We ran PBEsol ΔSCF on r2SCAN+rVV10 geometries on a surface Ti atom (bonded to H and 8 Si, and to Si of the adsorbate; level with the adsorbate-free surface's top heavy atom) beside intact adsorbed trisilylamine on clean (001) face of TiSi2 in the C54 structure (coverage 0.64 per nm²) (remark: its lab check passed, but had no case like this; the thin slab distorts; the surface is metastable, as it has a lower form; its calibration, in a metal, may not carry over; at best metastable, as a reacted form is lower; a bond of the surface opens) and found that its Ti 2p3/2 binding energy (referenced to the Fermi level, calibrated to one measured line) is 453.79 eV.
We ran HSE06 ΔSCF on r2SCAN+rVV10 geometries on a Ti atom (bonded to 4 I, and to 2 O of the surface) of intact adsorbed TiI4 on amorphous Al2O3 with 7.2 OH per nm² (coverage 0.90 per nm²) (remark: its lab check passed, but had no case like this; one small patch, and a learned potential made the glass; the surface is metastable, as it has a lower form; partly dissociated, with a bond stretched by over 18%; its calibration, in a metal, may not carry over; a bond of the surface opens; less sure for a transition metal in a compound) and found that its Ti 2p3/2 core ionization energy (relative to the vacuum level of the surface with no adsorbate, calibrated using one experimental peak) is 462.07 eV.
When an added Ti atom (bonded to 6 O at 1.80 to 2.42 Å; 2.6 Å into the amorphous HfO2 from the electrode's outer plane) at Ti on Hf's site (2.6 Å into the amorphous HfO2 from the electrode's outer plane) in a stack of amorphous HfO2 between TiN(001) electrodes with 5.2 more O per nm² is calculated with r2SCAN ΔSCF (remark: atoms' shifts narrowly missed their lab check; one small model of the interface; the stack has a lower, rebuilt form; a final state screened by an electron from the metal, up to 1 eV under the poorly screened one), the Ti 2p3/2 binding energy relative to the Fermi level, calibrated to one measured line is 457.12 eV and the Ti 2p XPS chemical shift from the mean line of the electrode interior in the defect-free stack is 2.06 eV.
When a surface Ti atom (bonded to 3 O, and to 2 O of the adsorbate; 0.8 Å above the adsorbate-free surface's top heavy atom) beside reacted O3 (split into O (on Ti) and O2 (on Ti)) on (111) surface of TiN with a full oxygen overlayer where the next nitrogen layer would lie and hydrogen on every third oxygen atom (coverage 1.08 per nm²) is calculated with RPBE ΔSCF on r2SCAN+rVV10 geometries (remark: its lab check passed, but had no case like this; an idealized termination; its calibration, in a metal, may not carry over; other products may be lower), the Ti 2p3/2 binding energy (referenced to the Fermi level, calibrated to one measured line) is 455.95 eV.
We ran HSE06 ΔSCF on r2SCAN+rVV10 geometries on a surface Ti atom (bonded to 4 O, and to N of the adsorbate; 1.5 Å below the adsorbate-free surface's top heavy atom) beside the adsorbed product of the step OH* + aniline → NHPh* + H2O on TiO2(001) (anatase, hydroxylated, terminal OH at 4.7 nm⁻²) (coverage 0.78 per nm²) (remark: the real surface's full reconstruction is left out; its calibration, in a metal, may not carry over; the product may have lower forms; less sure for a transition metal in a compound) and found that its Ti 2p3/2 core ionization energy (relative to the vacuum level of the surface with no adsorbate, calibrated using one experimental peak) is 462.43 eV.
We ran r2SCAN ΔSCF on the mean line of the regular Ti atoms inside the electrode in a stack of amorphous Al2O3 between TiN(001) electrodes (remark: one small model of the interface; the stack has a lower, rebuilt form) and found that its Ti 2p3/2 binding energy relative to the Fermi level, calibrated to one measured line is 455.18 eV.